Calculated properties

- AlBN2 (P-4m2), biaxially strained by -2% in the (110) plane: optB88-vdW hole effective mass (harmonic mean over directions) 0.728 m_0, strain energy Es 10.04 meV/atom, avg. in-plane stress (+ = tension) -9.937 GPa
- MgSe (Cmc21): LDA hole effective mass (harmonic mean over directions) 0.470 m_0
- ZnMgSe2 (R-3m): PW91 (remark: doubtful) hole effective mass (harmonic mean over directions) 0.574 m_0
- Na3As-type Li3P: PBEsol hole effective mass (harmonic mean over directions) 0.638 m_0